* single Cu adatom at an A-type step on Cu(111) with 50% Mg in the edge row, at every other site: transition-state theory on RPBE with r2SCAN+rVV10's prefactor (remark: the same calculation in r2SCAN+rVV10 missed its lab check on barriers; the adatom is metastable, as it's lower once it enters or rearranges the surface; the added element's arrangement is assumed) downhill hop rate across the step edge, per path, 25 °C 97000 s⁻¹, downhill hop rate across the step edge, per path, 100 °C 3.9e+06 s⁻¹, downhill hop rate across the step edge, per path, 250 °C 2.7e+08 s⁻¹, downhill hop rate across the step edge, per path, 400 °C 2.8e+09 s⁻¹
* bare Ru(0001), tricarbonyl(1,3-cyclohexadiene)ruthenium adsorbed on a full inhibitor layer of ethanol (bound by EtOH → C2H5O* + ½ H2; 5.7 per nm²), less one molecule per cell,, 1.57 nm² cell: rev-vdW-DF2//r2SCAN+rVV10 (remark: not checked against measurements; it binds more strongly between the inhibitors) molecular adsorption energy, E(surface + molecule) − E(surface) − E(molecule) -0.60 eV
* Al in No. 225, fully relaxed (111)[11-2] shear deformation: r2SCAN Al–Al distance for the most elongated Al–Al neighbor pair under 0% shear strain 2.820 Å, Al–Al distance for the most elongated Al–Al neighbor pair under 1.4% shear strain 2.839 Å, Al–Al distance for the most elongated Al–Al neighbor pair under 3.5% shear strain 2.868 Å, Al–Al distance for the most elongated Al–Al neighbor pair under 7% shear strain 2.921 Å, Al–Al distance for the most elongated Al–Al neighbor pair under 10.5% shear strain 2.978 Å, Al–Al distance for the most elongated Al–Al neighbor pair under 14% shear strain 3.039 Å
* monoclinic HfO2 in P21/c, Ti on Hf's site next to a vacancy of O, charge -1, spin 1/2, on the O site with 3 Hf at a mean 2.08 Å, about C1 symmetry, nucleus: Hf with 6 O at 2.03 to 2.27 Å, 3.31 Å from the atom with the most spin: r2SCAN on HSE06 geometries net spin within the atom's Voronoi cell -0.045 electrons
* TiB2 in P6/mmm, dissolved W, rich limits set by the pure elements or spontaneous vacancies, ignoring other compounds: PBEsol on r2SCAN geometries (remark: the same calculation in r2SCAN missed its lab check; may not be converged with the cell's size; this route is in doubt) activation energy for Ti-vacancy-mediated diffusion at equilibrium under Ti-rich conditions, referenced to the most stable site 13.00 eV, equilibrium activation energy for diffusion by the Ti vacancy mechanism, relative to its most stable site (B-rich limit) 9.61 eV
* InGaZnO4 with an amorphous structure, In atom (bonded to 6 O; 3.27 Å from the defect) at an O vacancy holding two H (charge 0; as two H on metals; the missing O was bonded to 3 In and 1 Zn; nearest metals In at 1.8 Å, Zn at 2.0 Å, In at 2.2 Å, In at 2.6 Å and Ga at 3.5 Å): r2SCAN (remark: such values missed their lab check, which had only other elements; a learned potential made the glass; includes a lasting rearrangement of the glass) ¹¹⁵In NQCC (C_Q) -131 MHz, asymmetry parameter η of the electric field gradient tensor 0.70
* interstitial H in amorphous In-Ga-Zn oxide (In:Ga:Zn = 3:1:1), mean over sites, Fermi level at the conduction band minimum, against ½H2: HSE06 (remark: a learned potential made the glass; not checked against measurements) charged-state formation energy (q = +1) -0.96 eV, defect formation energy ΔE_f(q = -1) with q = -1 limited to hydride geometries 1.35 eV
* dissociation of adsorbed CH3NC into adsorbed CH2NC and H on W(110): r2SCAN+rVV10//rev-vdW-DF2 (remark: not checked against measurements) surface reaction energy ΔE, each adsorbate in its own cell -0.05 eV
* clean Ir(111), C atom (bonded to H and 2 C, and to Ir of the surface; C-C 1.44 to 1.45 Å, C-surface Ir 2.34 Å) of intact adsorbed CoCp2, adsorption density 0.98 nm⁻²: r2SCAN ΔSCF on r2SCAN+rVV10 geometries (remark: not checked against measurements; partly dissociated, with a bond stretched by over 18%) shift in C 1s core ionisation energy (binding energy plus adsorbate-free surface work function) relative to carbon attached to 4 H in CH4 gas -1.04 eV, initial-state contribution to ΔCEBE(C 1s) w.r.t. C bonded to 4 H in an isolated CH4 molecule, with the work function φ of the adsorbate-free slab added 3.25 eV, C 1s binding-energy shift due to final-state effects, relative to carbon bonded to 4 hydrogen atoms in gaseous CH4, after adding the work function of the surface without adsorbates -4.29 eV
* gas-phase reaction AuMe3(PMe3) + HF → AuMe2F(PMe3) + CH4: PBE0-D3(BJ) transition-state imaginary wavenumber (magnitude) 351 cm⁻¹, F···H separation in the TS structure for the bond undergoing scission 1.443 Å, Au···C separation in the TS structure for the bond undergoing scission 2.408 Å, forming C-H bond length in the transition state 1.222 Å, forming Au-F bond length in the transition state 2.683 Å
* an isolated pair of neutral Rb and W atoms, lowest electronic state found: scalar-relativistic r2SCAN HOMO level at 0.8 Å separation -4.64 eV, HOMO level at 0.9 Å separation -4.51 eV, HOMO level at 1 Å separation -4.94 eV, HOMO level at 1.1 Å separation -4.18 eV, HOMO level at 1.2 Å separation -4.06 eV, HOMO level at 1.3 Å separation -4.32 eV
* RuLaGe in No. 129: r2SCAN a-axis length 4.339 Å, c 7.075 Å
* reaction H2O* + O* → 2 OH* on Si-terminated IrSi(011) (axes b < a < c): RPBE//rev-vdW-DF2 activation barrier with respect to the separately adsorbed reactants 0.02 eV
* AlMe2Cl adsorbed on α-cristobalite SiO2(101) with 4.9 Cl per nm², associative (non-dissociative) adsorption at 0.61 nm⁻²: ωB97M-V//r2SCAN+rVV10 (remark: not checked against measurements; counts from the monomer, though the vapour can be largely dimers; at best metastable, as a reacted form is lower in r2SCAN+rVV10) adsorption energy (negative if bound) -0.54 eV
* bare MgO(100), etch step *MgBr + HBr(g) → *MgBr-Br + H (on 1 O) (HBr splitting its H-Br bond; once the site has reacted with 1 HBr), 1.41 nm² cell: HSE06-D3(BJ)//r2SCAN+rVV10 computed E_g of the thin slab before reaction, surface states included 4.48 eV, vacuum-aligned HOMO level of the starting slab -6.69 eV, vacuum-referenced lowest unoccupied eigenvalue of the slab prior to the step -2.21 eV
* 4H-SiC in P63mc, Si on C's site next to a vacancy of C, 4H polytype, charge +1, spin 1/2, on the quasi-cubic site of C and the quasi-cubic site of C, about C1 symmetry, nucleus: Si with 3 C at 1.85 to 1.89 Å, 3.2 Å from the atom with the most spin: PBEsol on HSE06 geometries (remark: the isotropic part lacks core polarization) isotropic hyperfine interaction with the ²⁹Si nucleus -77.3 MHz, ²⁹Si dipolar hyperfine coupling T (A∥ = a_iso + 2T) -15.4 MHz
* a-Si2N2O surface (1.7 NH2 nm⁻², 3.4 OH nm⁻², 3.4 NH nm⁻²), band of the Si-N stretch of NH2 bonded to Si (mixed with the motion of the slab's own bonds; antisymmetric Si-N stretch of NH bonded to two Si; 3 modes per cell), simulation cell of 1.2 nm²: r2SCAN+rVV10 (remark: not checked against measurements; one small patch, and a learned potential made the glass) infrared band strength per cell for out-of-plane polarisation 57 km/mol
* gas-phase dissociative electron attachment e⁻ + AlMe2(vinyl) → AlMe2⁻ + C2H3: ωB97M-V//ωB97X-D3(BJ) (remark: not checked against measurements) thermochemical threshold at 0 K 3.09 eV
* amorphous oxide with a metal composition of In:Ga:Zn = 2:1:1, O atom (bonded to 3 In at 2.02 to 2.11 Å), quenched, defect-free, sample ID 7: r2SCAN (remark: such values missed their lab check; a learned potential made the glass) electric quadrupole coupling constant C_Q of the O-17 nucleus 4.99 MHz, asymmetry parameter η of the electric field gradient tensor 0.66
* clean Rh(111), surface Rh atom (bonded to 9 Rh, and to 2 C and Ru of the adsorbate; 0.3 Å above the adsorbate-free surface's top heavy atom) beside intact adsorbed Ru(EtCp)2, adsorption density 1.01 nm⁻²: r2SCAN on r2SCAN+rVV10 geometries (remark: partly dissociated, with a bond stretched by over 18%) Bader atomic charge q(Rh) in the electronic ground state 0.06 e, final-state partial charge on Rh from Bader analysis, including the charge of the core hole -0.05 e
* reaction GaH3(CO)(g) + e⁻ → GaH3(g) + CO⁺(g) + 2e⁻: B2GP-PLYP-D3(BJ)//ωB97X-D3(BJ) (remark: not checked against measurements) thermochemical threshold at 0 K 14.34 eV
* CO elimination from gaseous RuI2(CO)2⁺ yielding RuI2(CO)⁺: ωB97M-V//ωB97X-D3(BJ) (remark: not checked against measurements; a ground state's spin is unsure) energy of dissociation at 0 K 1.73 eV
* gaseous [GaCl2(NEtMe)]2: PBE0-D3(BJ) Ga-Cl bond distance, center to ligand 2.146 Å, Ga-N bond distance, center to ligand 1.992 Å, IAO net atomic charge on the central gallium atom 0.80 e, central-atom Ga charge from Bader charge analysis 1.66 e, interatomic distance between the two central atoms 2.812 Å
* freestanding ZrO2 membrane with (100) faces and 3 cation layers, derived from the monoclinic P21/c polymorph, adsorbate-free: r2SCAN+rVV10 (remark: not checked against measurements; the k-mesh can miss a band edge) ionisation potential referenced to the higher of the two faces' vacuum levels 6.91 eV, E_vac − E_VBM at the surface with the lower E_vac 5.73 eV, electron affinity of the surface with the higher vacuum level 3.59 eV, E_vac − E_CBM on the side where the vacuum level is lower 2.41 eV, computed energy gap (counting any surface states) 3.32 eV